rev-vdW-DF2 run on H₂(ads) on (Co,Si)-terminated CoSi(100) with H preadsorbed at 17.9 nm⁻², 1.17 nm² surface supercell (remark: this method missed its lab check on clean surfaces) finished: binding energy to the surface (negative if bound) = -0.07 eV
RPBE//rev-vdW-DF2 run on MoCl₅ on Mo(321) with 5.4 preadsorbed Al atoms per nm², 1.11 nm² surface supercell (remark: the same calculation in rev-vdW-DF2 missed its lab check on clean surfaces; it may split as it lands) finished: binding energy to the surface (negative if bound) = -2.96 eV
rev-vdW-DF2 run on AlI₃ on NiAl(110) with mixed Al/Ni termination and an iPr-dad precoverage of 1.2 per nm², 1.64 nm² cell, iPr-dad: 1,4-diisopropyl-1,4-diazabutadiene (remark: this method missed its lab check on clean surfaces; an adsorbed state may be short-lived) finished: binding energy to the surface (negative if bound) = -2.37 eV
optB88-vdW//rev-vdW-DF2 run on MoCl₅ adsorbate on a tetragonal MoSi₂(112) slab with Si termination and a pre-existing I adlayer of 5.6 atoms nm⁻², 1.24 nm² surface supercell (remark: the same calculation in rev-vdW-DF2 missed its lab check on clean surfaces; the surface itself rearranges; the layer rearranges into a higher form than its reference, and a lower one may exist; the search may have missed a lower arrangement of the layer) finished: binding energy to the surface (negative if bound) = -1.25 eV